Computed values

rVV10 run on trigonal TiSnS₂Se₂ in P-3m1 finished: E_f = -0.8 eV/atom
DFT (r2SCAN) run on TaNiGe in P4/nmm finished: E_f = -0.4 eV/atom
PET-OMat-S (machine-learned potential) run on tetragonal Ca₃PbSe₄ in I4/mmm finished: E_f = -1.6 eV/atom
DFT (r2SCAN) run on tetragonal Ta₃Ir₄Co in P4/mmm finished: E_f = -0.5 eV/atom